DFT results

Within HSE06, the (F(C)–Ge(Si)) defect complex in 4H-SiC in P6₃mc (4H polytype, charge 0, spin 1/2, on the hexagonal site of Si and the quasi-cubic site of C, about C1 symmetry, nucleus: C with 4 Si at 1.83 to 1.88 Å, 1.83 Å from the atom with the most spin) is found to have a smallest-magnitude principal component of the carbon-13 HFC tensor of 22.3 MHz, a middle principal component of the carbon-13 HFC tensor (ordered by magnitude) of 22.5 MHz, a largest-magnitude principal value of the ¹³C hyperfine tensor of 30.1 MHz and a core polarisation term of the ¹³C isotropic HFCC of -0.42 MHz.